Simulation summary

Compound  Space group  Method  Electrons outside the atoms per formula unit
La3Mg2Ag3  P63/mcm  r2SCAN  0.11